Mg12RhIn3 intermetallic (P4/mmm, #123), gallium replacing indium (site 2 of 2), substitution level 1/6 by hybrid DFT (HSE06) => substitution energy 0.10 eV
ZrFeNi4 intermetallic (F-43m, #216), copper replacing nickel, substitution level 1/16 by r²SCAN+rVV10 => substitution energy 0.39 eV
Ga5AlAs5Sb (Cm), P substituting for Sb, 1 in 4 by r²SCAN-L (remark: doubtful: it includes the strain energy of another functional's geometry) => substitution energy -0.68 eV
Ti2CuAl intermetallic (P3m1, #156), zinc replacing aluminum (next to 6 Al, 3 Cu and 3 Ti), substitution level 1/8 by PET-OMat-S (machine-learned potential) => substitution energy 0.43 eV
yttrium scandium hafnium phosphide (YScHf2P4) (P2/m, #10), antimony replacing phosphorus (next to 3 Hf, 1 Sc and 2 Y), substitution level 1/16 by TM (remark: doubtful: it includes the strain energy of another functional's geometry) => substitution energy 2.05 eV
V2MoIr intermetallic (Fm-3m, #225), zirconium replacing vanadium, substitution level 1/16 by BEEF-vdW => substitution energy 0.15 eV
CsNaC2 (Pbcm), Si substituting for C (5-fold site), 1 in 16 by vdW-DF-cx (remark: doubtful: it includes the strain energy of another functional's geometry) => substitution energy 1.27 eV
ordered Sn0.375Ge0.625 (Cm, #8), antimony replacing tin (site 3 of 3), substitution level 1/12 by DFT (LDA) (remark: doubtful) => substitution energy 0.46 eV
calcium magnesium copper arsenide (Ca2MgCu3As4) (P-4m2, #115), nickel replacing copper (4-fold site), substitution level 1/12 by r²SCAN+rVV10 (remark: doubtful: it includes the strain energy of another functional's geometry) => substitution energy 0.27 eV
ordered In0.5Ga0.5As (Pmm2, #25), cadmium replacing indium (site 1 of 2), substitution level 1/6 by DFT (r2SCAN) => substitution energy 0.93 eV
TaCrN (P31m), S substituting for N (site 2 of 2), 1 in 9 by BEEF-vdW => substitution energy 0.71 eV
strontium iridium cobalt silicide (Sr2IrCoSi2) (P-4m2, #115), ruthenium replacing iridium, substitution level 1/4 by AM05 (remark: doubtful: it includes the strain energy of another functional's geometry) => substitution energy 0.62 eV
AuCu2In (I-4m2), Ag substituting for Au, 1 in 9 by DFT (r2SCAN) => substitution energy 0.47 eV
ZnAl2O4 spinel (Fd-3m), H substituting for O, 1 in 16 by LAK (remark: doubtful: it includes the strain energy of another functional's geometry) => substitution energy 7.86 eV
vanadium tungsten nitride (VWN2) (P3m1, #156), titanium replacing vanadium (site 3 of 3), substitution level 1/12 by DFT (r2SCAN) => substitution energy -1.25 eV
Hg2GeSe4 (I-4), Li substituting for Hg (site 2 of 2), 1 in 10 by DFT (r2SCAN) => substitution energy -0.86 eV
calcium ruthenium iridium silicide (Ca2RuIr3Si4) (P-4m2, #115), lanthanum replacing calcium, substitution level 1/8 by BEEF-vdW (remark: doubtful: it includes the strain energy of another functional's geometry) => substitution energy -0.80 eV
tantalum aluminum carbide (Ta3AlC2) (P6_3/mmc, #194), bismuth replacing aluminum, substitution level 1/8 by hybrid DFT (HSE06) => substitution energy 2.78 eV
LiZrRhSn intermetallic (F-43m, #216), palladium replacing rhodium, substitution level 1/8 by r²SCAN+rVV10 => substitution energy 1.31 eV
yttrium copper oxide (YCuO3) (Pbcm, #57), sulfur replacing oxygen (next to 2 Cu), substitution level 1/24 by TM (remark: doubtful: it includes the strain energy of another functional's geometry) => substitution energy 2.22 eV
silver zinc gallium selenide (AgZn2GaSe4) (Pm, #6), bromine replacing selenium (next to 1 Ga and 3 Zn), substitution level 1/16 by hybrid DFT (HSE06) (remark: doubtful: it includes the strain energy of another functional's geometry) => substitution energy 1.13 eV
scandium hafnium nitride (Sc2HfN3) (P-3m1, #164), phosphorus replacing nitrogen (next to 3 Hf and 3 Sc), substitution level 1/12 by DFT (LDA) (remark: doubtful: it includes the strain energy of another functional's geometry) => substitution energy 4.19 eV
MnAl2 (Cmcm), Tl substituting for Al (next to 6 Al and 6 Mn), 1 in 24 by r²SCAN+rVV10 (remark: not the ground state; doubtful: it includes the strain energy of another functional's geometry) => substitution energy 2.08 eV
RbUO3 (Pm-3m), Na substituting for Rb, 1 in 8 by hybrid DFT (HSE06) => substitution energy 0.35 eV
Hf5S2Se6Te2 (P3m1, #156), phosphorus replacing tellurium (site 1 of 2), substitution level 1/6 by r²SCAN+D3(BJ) => substitution energy 1.05 eV
Pt7Ni intermetallic (Fm-3m, #225), iron replacing nickel, substitution level 1/4 by r²SCAN+rVV10 (remark: doubtful) => substitution energy -1.05 eV
Ga8Te3Se3S2 (Cm), Sn substituting for Ga (site 4 of 8), 1 in 16 by r²SCAN+D3(BJ) => substitution energy 1.52 eV
BaGe7P12 (R-3, #148), lead replacing phosphorus (site 1 of 2), substitution level 1/24 by DFT (r2SCAN) => substitution energy 1.36 eV
CoNi2Cu3Al6 intermetallic (Cmmm, #65), gold replacing nickel, substitution level 1/4 by hybrid DFT (HSE06) (remark: doubtful) => substitution energy 1.08 eV
BiSb5Se2Te7 (P3m1), As substituting for Se (3-fold site), 1 in 6 by HSE06+D3(BJ) (remark: doubtful: it includes the strain energy of another functional's geometry) => substitution energy 0.79 eV
zirconium silicide (Zr2Si) (I4/mcm, #140), lead replacing silicon, substitution level 1/8 by vdW-DF3-opt2 (remark: doubtful: it includes the strain energy of another functional's geometry) => substitution energy 2.28 eV
Sc3Au2Ga4 intermetallic (C2/m, #12), zinc replacing gallium (next to 1 Au and 2 Ga), substitution level 1/16 by DFT (LDA) (remark: doubtful: it includes the strain energy of another functional's geometry) => substitution energy 0.19 eV